Calculated properties

SevenNet-l3i5 (machine-learned potential) predicts that yuanjiangite (AuSn) (+3% axial strain in the [1-100] direction) has an energy relative to the unstrained cell of 2.543 meV/atom and a uniaxial stress, positive in tension of 1.140 GPa.

DFT-r2SCAN gives β-Cu2HgI4 (+3% [001] uniaxial strain, lateral dimensions fixed) an energy relative to the unstrained cell of 2.219 meV/atom and a uniaxial stress, positive in tension of 0.695 GPa.

DFT-PBEsol predicts that rutile GeO2 (-1% axial strain in the [110] direction) has an energy relative to the unstrained cell of 1.408 meV/atom and a uniaxial stress, positive in tension of -4.318 GPa.

DFT-r2SCAN predicts that KInS (P21/m) ((001) biaxial strain, ε∥ = +3%, ε⊥ = 0) has an energy relative to the unstrained cell of 5.441 meV/atom and a mean in-plane stress, positive in tension of 0.901 GPa.

DFT-PBEsol predicts that zinc blende BN ((110) plane strained biaxially by +2.4%) has an energy relative to the unstrained cell of 20.34 meV/atom and a mean in-plane stress, positive in tension of 22.35 GPa.

DFT-r2SCAN predicts that chalcopyrite CuGaTe2 (I-42d) (+3% axial strain in the [110] direction) has an energy relative to the unstrained cell of 5.466 meV/atom and a uniaxial stress, positive in tension of 2.106 GPa.

DFT-r2SCAN gives SrCaZrPbO6 (R3) (-1.6% axial strain in the [1-100] direction) an energy relative to the unstrained cell of 2.071 meV/atom and a uniaxial stress, positive in tension of -2.947 GPa.

Stillinger-Weber (force field) predicts that zinc-blende CdTe (F-43m) (+3% uniaxial strain along [001]) has an energy relative to the unstrained cell of 3.100 meV/atom and a uniaxial stress, positive in tension of 0.975 GPa.

MACE-MPA-0 (machine-learned potential) gives AlB2-type CrB2 ((11-20) plane strained biaxially by +2.25%) an energy relative to the unstrained cell of 12.23 meV/atom and a mean in-plane stress, positive in tension of 10.92 GPa.

MACE-MPA-0 (machine-learned potential) predicts that LiZrPtIn (F-43m) (+2% biaxial strain in the (001) plane, other dimensions held) has an energy relative to the unstrained cell of 11.66 meV/atom and a mean in-plane stress, positive in tension of 5.085 GPa.

MACE-MPA-0 (machine-learned potential) gives Hf2TiMnAl3 (P6mm) (-2% axial strain in the [11-20] direction) an energy relative to the unstrained cell of 3.333 meV/atom and a uniaxial stress, positive in tension of -3.128 GPa.

PET-OMat-S (machine-learned potential) gives InGaPSb (P3m1) ((0001) biaxial strain, ε∥ = -3%, ε⊥ = 0) an energy relative to the unstrained cell of 15.53 meV/atom and a mean in-plane stress, positive in tension of -3.071 GPa.

DFT-r2SCAN predicts that zinc blende SiGe ((110) biaxial strain, ε∥ = +2.4%, ε⊥ = 0) has an energy relative to the unstrained cell of 15.22 meV/atom and a mean in-plane stress, positive in tension of 4.647 GPa.

PET-MAD-S 1.6+D3(BJ) (machine-learned potential) gives TeS2 (C2) ([001], [010] shear strain component = +6.75%) (remark: doubtful: it relaxed to a cell whose proportions differ from the given one's by over 8%) an energy relative to the unstrained cell of 12.59 meV/atom and a shear stress of 2.276 GPa.

SG4 gives MgCdTe2 (P-4m2) ((001) plane strained biaxially by +1.2%) an energy relative to the unstrained cell of 0.973 meV/atom and a mean in-plane stress, positive in tension of 0.412 GPa.

DFT-r2SCAN gives BAl2N3 (Cc) (-1% biaxial strain in the (100) plane) an energy relative to the unstrained cell of 3.369 meV/atom and a mean in-plane stress, positive in tension of -6.275 GPa.